Simulation summary

Crystal, Symmetry, Case, Theory, Remark, Result
SrTa4O11, "P6_322, #182", "Ir_Ta (site 2 of 2), site fraction 1/8", HISS, -, calculated gap between filled and empty levels 3.115 eV; net spin moment of the cell 2 μB; largest spin moment on one atom 1.060 μB
InN, -, "Mn_In, Mn doping level: 12.5%", r²SCAN, -, lattice constant a 3.509 Å; lattice constant c 5.672 Å; mean distance from the doped site to its 4 nearest neighbours 2.010 Å; change in volume per atom -2.990 %
Sc2MoSi2, P4/mbm, -, PBEsol, -, bulk modulus 135 GPa
Ge2Bi3SbTe8, "P1, #1", "neutral Te_Bi (site 1 of 3), simulation box of 28 atoms", r²SCAN+rVV10, -, mean outward shift of the defect site's first shell of neighbours 0.015 Å; largest shift of a host atom 0.364 Å
Hf3Fe2In (101), "P4/mmm, #123", 11.7 Å thick layer, r²SCAN+rVV10, -, work function 3.8 eV
ordered W0.75Mo0.25SSe0.5Te0.5, "P3m1, #156", "neutral V_S (site 4 of 4), vs. pure elements, 36 atoms/cell", r²SCAN+rVV10, -, formation energy 4.0 eV
La2SnI2, "P-3m1, #164", -, HSE06+D3, -, volume 41 Å³ per atom
La5YIn6, "Immm, #71", -, r²SCAN+D3(BJ)+SOC, -, calculated band gap 0.0 eV
MgRuCoGe (110), "F-43m, #216", 14.6 Å thick layer, r²SCAN, -, work function 4.2 eV
Ca2TeCl2, P-3m1, "Br substituting for Te, 1 in 6", r²SCAN, -, lattice constant a 4.502 Å; lattice constant c 7.962 Å; mean distance from the doped site to its 6 nearest neighbours 3.317 Å; change in volume per atom -1.012 %
fluorite-type CoSi2, "Fm-3m, #225", "Na_Si, site fraction 1/16", r²SCAN, -, density of states within about 0.4 eV of the Fermi level 0.399 states/eV per atom
Sc6Sb2P, "P-62m, #189", -, PBEsol, -, elastic constant C33 142.5 GPa; elastic constant C44 64.48 GPa; Poisson's ratio (Hill average) 0.238
tetragonal Ba2CoSi2O7, -, -, PBEsol, -, largest spin moment on one atom 2.446 μB
MgCdZn4O6, "Pm, #6", -, HSE06, -, lattice constant a 5.687 Å; lattice constant b 3.281 Å; lattice constant c 8.083 Å
Sr2PtAl, R3m, "(11-20) surface, 4.3 Å film", HSE06, -, work function 2.6 eV
ordered In0.2Ga0.8As0.4Sb0.6 (11-20), "R3m, #160", 8.5 Å thick layer, HSE06, -, calculated smallest direct gap 1.559 eV
La2Cu3AuAs4, P-4m2, "neutral As vacancy (site 1 of 3), 40-atom cell", r²SCAN, -, density of states within about 0.4 eV of the Fermi level 0.214 states/eV per atom
LiNbO3-type ZnGeO3, R3c, -, LDA, -, mean electron effective mass 0.24 electron masses
1T-SiTe2, -, "Bi_Te, site fraction 1/36", HSE06+D3(BJ), doubtful: it includes the strain energy of another functional's geometry, substitution energy 0.7 eV
Ti4C3Bi, "R-3m, #166", -, MACE-MPA-0 (machine-learned potential), -, volume 13 Å³ per atom
Ag2CdSiTe4, I-42m, "(100) surface, 6.3 Å film", HSE06, -, electron affinity 3.4 eV
ordered Zr2CTe0.5Se0.5 (11-20), "P-6m2, #187", 3.5 Å thick layer, r²SCAN, -, mean distance to the nearest neighbour 2.350 Å; distance between the film's outermost nuclei 3.711 Å; shortest distance between two atoms 2.177 Å
Zr5Ge4, "P6_3/mcm, #193", "Mo_Zr (8-fold site), site fraction 1/20", HSE06, -, density of states within about 0.4 eV of the Fermi level 0.323 states/eV per atom
Cu2ZnGeS2Te2, "Fmm2, #42", -, PBEsol, -, density of states within about 0.4 eV of the Fermi level 0.166 states/eV per atom
cubic double perovskite Sr2AlTaO6, -, "Pd_Ta, site fraction 1/4", r²SCAN, "doubtful: the moment doesn't fit the electron count, so bands are partly filled on this k-mesh", calculated widest gap near the Fermi level 2.163 eV; calculated gap between filled and empty levels 0.000 eV
Lu2MoO6, "I-42m, #121", -, mBEEF, -, calculated band gap 3.9 eV
β-GaSe, -, "W_Ga, site fraction 1/16", r²SCAN+D3(BJ), -, substitution energy 4.1 eV
SnPb3, "I-42d, #122", -, PBEsol, -, formation energy 0.1 eV per atom
La3InGe, Fmmm, -, r²SCAN, -, formation energy -0.7 eV per atom
ScGaMgO4, "R3m, #160", "Ag_Mg, site fraction 1/4", mBJ, -, net spin moment of the cell 1 μB; largest spin moment on one atom 0.492 μB
ScNi4Ga, "F-43m, #216", "neutral V_Ga, simulation box of 24 atoms", PBEsol, -, density of states within about 0.4 eV of the Fermi level 0.788 states/eV per atom
Ba2Pd6SiAs, "R-3m, #166", "neutral Si_Pd, simulation box of 30 atoms", PBEsol, -, density of states within about 0.4 eV of the Fermi level 0.377 states/eV per atom